{"compound": "rock-salt ThC", "space_group": "Fm-3m", "system": "(100) surface, ending in ThC over ThC", "method": "DFT-r2SCAN", "γ_surf [J/m2]": 0.9}
{"compound": "RbBaPS4", "space_group": "No. 62", "system": "(0 1 1) facet, terminated by Rb over S, from the bulk band edges", "method": "r2SCAN+rVV10", "valence band maximum below the vacuum level [eV]": 4.7}
{"compound": "ordered AgGaTe1.5Se0.5", "space_group": "No. 5", "system": "Tb on the Ag site", "method": "r2SCAN+rVV10 with HSE06 band edges", "remark": "further charges may be stable", "PL band width W(300 K) for hole capture by the 0 state [eV]": 0.25}
{"compound": "NpMn2Si2", "space_group": "No. 139", "method": "DFT-r2SCAN", "Fermi-level DOS including spin-orbit effects [per eV per atom]": 0.29}
{"compound": "CaAs2O6", "space_group": "P-31m", "method": "DFT-r2SCAN", "theoretical energy band gap [eV]": 4.5}
{"compound": "beta-NiB4O7", "system": "(0 1 0) facet, terminated by O over 2 B (out of B2O4), Ni, 4 O (out of B2O4) and 2 O", "method": "r2SCAN+U", "γ_surf [J/m2]": 0.9}
{"compound": "RbTi2Br9", "space_group": "No. 13", "system": "Br vacancy, on the 4g position, fractional coordinates 0.29, 0.4, 0.45", "method": "r2SCAN+rVV10 with HSE06 band edges", "remark": "further charges may be stable", "PL band width W(300 K) for hole capture by the 0 state [eV]": 0.40}
{"compound": "Sm2CoScO6", "space_group": "No. 14", "system": "Co vacancy", "method": "DFT-HSE06", "remark": "4f levels left out", "charge-state transition level (-2/-3) referenced to the VBM [eV]": 1.00, "charge-state transition level (-2/-3) under the CBM [eV]": 3.30}
{"compound": "FeCo3Ga4", "space_group": "P4/mmm", "system": "(100) surface, ending in FeCo3 over 4 Ga", "method": "DFT-r2SCAN", "E_vac − E_F [eV]": 4.4}
{"compound": "Ca6HfO8", "space_group": "No. 225", "system": "Li on the Ca site", "method": "r2SCAN with HSE06 band edges", "remark": "further charges may be stable", "full width at half maximum of the emission band at 300 K for electron capture at charge 0 [eV]": 0.66}
{"compound": "Cu2Sb-type MnAlGe", "space_group": "No. 129", "system": "(1 0 1) facet, terminated by Al over Mn", "method": "DFT-r2SCAN", "scalar surface stress ½ Tr f (positive if tensile) [N/m]": -0.6}
{"compound": "TlAgTe", "space_group": "No. 62", "system": "(1 0 0) facet, terminated by Te over Ag", "method": "r2SCAN+rVV10", "γ_surf [J/m2]": 0.5}
{"compound": "Ca(SCN)2", "space_group": "No. 15", "system": "native Ca interstitial, in equilibrium with the competing phases the host would decompose into", "method": "r2SCAN with HSE06 band edges", "remark": "further charges may be stable", "midgap formation energy [eV]": 3.92}
{"compound": "Ba10Bi7Sb3O30", "space_group": "P-1", "system": "N on O's site, site 2i at 0.37 0.57 0.12, in the growth that favours it most", "method": "r2SCAN with HSE06 band edges", "midgap formation energy [eV]": 4.41}
{"compound": "Mg5CdO6", "space_group": "C2/m", "system": "(10-1) surface, ending in O over Mg5CdO4, from the bulk band edges", "method": "DFT-r2SCAN", "valence band maximum below the vacuum level [eV]": 4.9}
{"compound": "ScCo3Si2", "space_group": "No. 191", "system": "(10-10) facet, terminated by ScCo over Si and, on the other side, terminated by Si over 2 Co", "method": "DFT-r2SCAN", "average surface energy [J/m2]": 2.58, "directionally averaged mean tensile surface stress f [N/m]": 0.7}
{"compound": "MoNCl3", "space_group": "No. 2", "method": "DFT-HSE06", "theoretical single-layer band gap [eV]": 2.83}
{"compound": "bixbyite In2O3", "space_group": "Ia-3", "system": "Ti on In's site next to a vacancy of In", "method": "DFT-r2SCAN", "metastable acceptor ionization energy (0/-1) [eV]": 0.97, "metastable charge-state transition level (-1/-2) referenced to the VBM [eV]": 0.91}
{"compound": "Zr3GeO8", "space_group": "No. 121", "system": "(1 1 2) facet, terminated by 2 O over O and, on the other side, terminated by O over O and 2 O", "method": "DFT-r2SCAN", "average surface energy [J/m2]": 1.44, "occupied surface-state energy relative to the VBM [eV]": 0.96, "energy of the lowest unoccupied surface state below the CBM [eV]": 0.19, "directionally averaged mean tensile surface stress f [N/m]": 2.8}
{"compound": "FeNF2", "space_group": "C2/m", "system": "(40-1) surface, ending in F over Fe", "method": "r2SCAN+U+rVV10", "occupied surface-state energy relative to the VBM [eV]": 0.11, "energy of the lowest unoccupied surface state below the CBM [eV]": 0.29, "scalar surface stress ½ Tr f (positive if tensile) [N/m]": 0.5}
{"compound": "Cu2Se3", "space_group": "No. 43", "system": "(1 0 0) facet, terminated by Cu over Se", "method": "DFT-r2SCAN", "outward displacement of the outermost Cu atoms relative to the slab centre [angstrom]": -1.83}
{"compound": "LaZn3As3", "space_group": "No. 62", "system": "native La interstitial, at the chemical potential limit most favorable to the defect", "method": "r2SCAN with HSE06 band edges", "remark": "further charges may be stable", "midgap formation energy [eV]": 3.11}
{"compound": "Ca2Cu2Al3", "space_group": "No. 12", "system": "(0 0 1) facet, terminated by Cu over Ca", "method": "DFT-r2SCAN", "E_vac − E_F [eV]": 2.9}
{"compound": "AgCu3V4O12", "space_group": "No. 204", "system": "(1 0 0) facet, terminated by 4 O over 4 V", "method": "DFT-r2SCAN", "E_vac − E_F [eV]": 4.8}
{"compound": "double perovskite Ba2MgReO6", "system": "(1 1 1) facet, terminated by Mg over BaO3 and, on the other side, terminated by BaO3 over Re", "method": "DFT-r2SCAN", "average surface energy [J/m2]": 1.17, "directionally averaged mean tensile surface stress f [N/m]": -0.5}
{"compound": "Ba4LaO5", "space_group": "I4", "system": "(130) surface, ending in O over Ba4LaO3", "method": "DFT-r2SCAN", "scalar surface stress ½ Tr f (positive if tensile) [N/m]": 1.8}
{"compound": "Sr3LaP3", "space_group": "No. 198", "system": "(1 0 0) facet, terminated by a half-occupied layer of P over SrLa", "method": "r2SCAN+rVV10", "theoretical band gap at the surface [eV]": 1.26}
{"compound": "wurtzite AlN", "space_group": "No. 186", "system": "pair made of Ca on the Al site and Li on the Al site", "method": "PBE0", "remark": "the host may rearrange around Ca_Al–Li_Al(+2)", "binding energy of the complex for Ca_Al^• + Li_Al^• → (Ca_Al-Li_Al)^•• (energy released on pairing) [eV]": 0.93}
{"compound": "Ca3Cu4Al2", "space_group": "No. 12", "system": "(0 1 0) facet, terminated by Ca3Cu4Al2 over Ca3Cu4Al2", "method": "DFT-r2SCAN", "E_vac − E_F [eV]": 3.5}
{"compound": "CaFe2O4-type CaCo2O4", "system": "Y on the Ca site", "method": "r2SCAN with HSE06 band edges", "remark": "further charges may be stable", "unpaired electron count at charge +1": 0.00, "unpaired electron count at charge 0": 1}
{"compound": "ZrO2", "space_group": "No. 137", "system": "vanadium on the Zr site", "method": "DD-RSH-CAM", "charge-state transition level (-2/-3) referenced to the VBM [eV]": 6.35, "charge-state transition level (-2/-3) under the CBM [eV]": 0.31}
{"compound": "CsSmSiS4", "space_group": "No. 19", "system": "Cs vacancy", "method": "r2SCAN+rVV10 with HSE06 band edges", "remark": "further charges may be stable", "full width at half maximum of the emission band at 300 K for electron capture at charge 0 [eV]": 0.61}